Calculated properties

Calculations on a dilute Al solute in rock-salt MnN [Fm-3m] with DFT-r2SCAN (remark: it replaces Mn) yield a ΔH_soln (at solute saturation) of 0.77 eV and a ΔV of -1.1 Å³ per solute atom.
With DFT-r2SCAN, we obtain for a dilute Nb solute in ThCr2Si2-type SrCo2Si2 [I4/mmm] (remark: it replaces Co) a ΔH_soln (at solute saturation) of 2.22 eV and a ΔV of 8.4 Å³ per solute atom.
Calculations on a dilute oxygen atom occupying a boron lattice site in hexagonal titanium diboride with DFT-r2SCAN yield a ΔH_soln (at solute saturation) of 6.86 eV, a ΔV of 3.7 Å³ per solute atom and a strongest solute–vacancy binding energy among neighboring sites of 3.26 eV.
With DFT-r2SCAN, we obtain for a dilute P impurity in Ti2GeSi3 [C222_1] (remark: it replaces Ge) a ΔH_soln (at solute saturation) of 0.35 eV and a ΔV of -4.1 Å³ per solute atom.
Calculations on a dilute hafnium atom occupying a niobium lattice site in WC-type niobium(III) nitride with DFT-r2SCAN yield a ΔH_soln (at solute saturation) of 0.83 eV and a ΔV of 1.7 Å³ per solute atom.
Calculations on a dilute Al impurity in SnRhZr [P-62c] with DFT-r2SCAN (remark: it replaces Sn) yield a ΔH_soln (at solute saturation) of 0.19 eV and a ΔV of -5.0 Å³ per solute atom.
With DFT-r2SCAN, we obtain for a dilute oxygen atom occupying a nitrogen lattice site in Cr3Nb3N [Fd-3m] a ΔH_soln (at solute saturation) of 0.19 eV and a ΔV of 0.8 Å³ per solute atom.
With DFT-r2SCAN, we obtain for a dilute boron atom occupying a silicon lattice site in Heusler FeCo2Si a ΔH_soln (at solute saturation) of 1.26 eV and a ΔV of -6.0 Å³ per solute atom.
With DFT-r2SCAN, we obtain for a dilute Si impurity in Sn2Mn3 [Pnma] (remark: it replaces Sn) a ΔH_soln (at solute saturation) of 0.90 eV, a ΔV of -12.2 Å³ per solute atom and a magnetic moment m of the solute of -0.2 μB.
With DFT-r2SCAN, we obtain for a dilute Sn impurity in tetragonal CuZr2 (remark: it replaces Cu) a ΔH_soln (at solute saturation) of 1.02 eV and a ΔV of 13.0 Å³ per solute atom.
Calculations on a dilute Mo impurity in L10 GaMn [P4/mmm] with DFT-r2SCAN (remark: it replaces Mn) yield a ΔH_soln (at solute saturation) of 0.73 eV, a ΔV of 2.3 Å³ per solute atom and a magnetic moment m of the solute of 0.3 μB.
With DFT-r2SCAN, we obtain for a dilute Mn impurity in CsCl-type AlSc (remark: it replaces Al) a ΔH_soln (at solute saturation) of 0.30 eV, a ΔV of 2.3 Å³ per solute atom and a magnetic moment m of the solute of 3.9 μB.